- LiHgPu2O8 (Cmmm): r²SCAN nearest neighbours (Pu–O) 1.81 Å, nearest neighbours (Li–O) 2.01 Å, nearest neighbours (Hg–O) 2.03 Å